crystal & symmetry & theory & result \\
\hline
Mg2MnAl3S8 & R-3m & r²SCAN & Mn local moment 3.82 Bohr magnetons \\
NaCoVSe3 & P21/m & r²SCAN & Co local moment 2.05 Bohr magnetons; V local moment -1.56 Bohr magnetons \\
Tc(HF2)F4 & P-1 & r2SCAN+rVV10 & Tc local moment 1.05 Bohr magnetons \\
Y2WCrC3 & Cm & r²SCAN & Cr local moment 0.90 Bohr magnetons \\
EuPb2P2 & R-3m & r2SCAN+rVV10 & Eu local moment 6.77 Bohr magnetons \\
K2CaUSe4 & P2/m & r2SCAN+rVV10 & U local moment 2.00 Bohr magnetons \\
V2Ni3Ge & P6_3/mmc & r²SCAN & V local moment 1.36 Bohr magnetons; Ni local moment 0.40 Bohr magnetons; Ge local moment -0.05 Bohr magnetons \\
Ti3VIn2 & P-3m1 & r²SCAN & V local moment 1.94 Bohr magnetons \\